Compound  Symmetry  Case  Functional  Remark  Result
fcc Ag Σ9 (221)[1-10] symmetric tilt GB  -  uniaxial tensile strain along the GB normal, no Poisson contraction, 0 K, 80-site bicrystal, narrowest width 5.8 Å, GB separation 14 Å, cutoff energy 450 eV  PBEsol  not checked against measurements; a rearranged structure's, as it gave way in part first, so it may depend much on the loading steps; usually a few % past an instability  maximum normal stress in a first-principles tensile test 9.8 GPa
hexagonal V2AlC  No. 194  MAX-phase structure under uniaxial tensile stress along [10-10], lateral and shear stresses relaxed to zero  PBEsol  the same calculation in r2SCAN missed its lab check  ideal strength in tension (first peak of the true stress vs. strain curve) 32.2 GPa
cubic CuPd  No. 221  stretched along [111], otherwise unconstrained  r2SCAN  this method missed its lab check; in r2SCAN an instability sets in before the peak  ideal strength in tension (first peak of the true stress vs. strain curve) 16.8 GPa; σ_ideal/E 0.070
hexagonal InN  No. 186  wurtzite, uniaxial tension along [2-1-10], all other stress components relaxed  r2SCAN  this method missed its lab check  ideal strength in tension (first peak of the true stress vs. strain curve) 19.7 GPa; σ_ideal/E 0.125
GaAs  No. 216  ordered alloy with Te on 1 of 8 As sites, neutral Ga8As7Te supercell, space group F-43m, uniaxial tension along [111], all other stress components relaxed  PBEsol  not checked against measurements; earlier instabilities weren't tested  ideal strength in tension (first peak of the true stress vs. strain curve) 10.3 GPa; engineering tensile strain at peak stress 16 %; solute-induced relative change in the host's ideal strength in tension -19.7 %
CoSi  P213  B20 structure, in tension along [100], other stresses relaxed  PBEsol  the same calculation in r2SCAN missed its lab check  ideal strength in tension (first peak of the true stress vs. strain curve) 25.4 GPa
hexagonal CdSe  No. 186  wurtzite, uniaxial tension along [10-10], all other stress components relaxed  HSE06 on r2SCAN geometries  the same calculation in r2SCAN missed its lab check  estimated ideal tensile strength σ_ideal at the r2SCAN peak-stress strain 7.32 GPa
cubic ZrC  No. 225  stretched along [110], otherwise unconstrained  r2SCAN  this method missed its lab check; in r2SCAN an instability sets in before the peak  ideal strength in tension (first peak of the true stress vs. strain curve) 54.2 GPa; σ_ideal/E 0.134